Formula, Space group, Case, Theory, Remark, Result
Ta5VFeIr, Pmm2, -, GGA-PBEsol, -, K0 245 GPa
CaAg3Ga3, P21/m, "(010) surface, 6.5 Å film", GGA-PBEsol, -, WF 3.91 eV
TaNbRu3Co3, P-4m2, "Ir at the Ru position (next to 4 Co, 4 Nb and 4 Ru), 16.7% Ir doping", GGA-PBEsol, -, mean density of states in a window of roughly ±0.4 eV centred on EF 1.044 states/eV per atom
orthorhombic BeSiN2, Pna2_1, "Bi at the Be position, site fraction 1/8", HSE06 hybrid DFT, -, computed widest DOS gap near the Fermi level EF 1.784 eV; computed E_LUMO − E_HOMO 0.891 eV; total spin moment ms of the cell 1 μB; largest local spin magnetic moment μ_spin 0.124 μB
Ti2MoSb, P4/mmm, -, optB88-vdW, doubtful: it includes the strain energy of another functional's geometry, E_f -0.25 eV per atom
BaPdSnSi2, I4mm, -, r2SCAN meta-GGA, -, length of lattice vector a 4.615 Å; c lattice constant 10.58 Å
(10-10) Ti2FeAl3 surface, P6_3/mmc, thickness t = 8.7 Å, r2SCAN meta-GGA, doubtful: it includes the strain energy of another functional's geometry, γ_surf 1.70 J/m²
Ba2SrHf2O7, I4/mmm, "neutral Sr-on-Hf antisite, 24-atom cell", BEEF-vdW, "doubtful: the moment doesn't fit the electron count, so bands are partly filled on this k-mesh", total spin moment ms of the cell 1.672 μB; largest local spin magnetic moment μ_spin 0.290 μB